We ran r2SCAN on the 11 O atoms (those within 4 Å of the defect) at an O vacancy (charge 0; the missing O was bonded to 2 Ga and 3 Zn; nearest metals Zn at 1.7 Å, Ga at 1.7 Å, Ga at 2.3 Å, Zn at 2.4 Å and Zn at 2.5 Å) in underdense amorphous InGaZnO4 of density 5.53 g/cm³ (remark: not checked against measurements; a learned potential made the glass) and found that its mean initial-state O 1s binding-energy shift (relative to the same atoms without the defect) is 0.07 eV.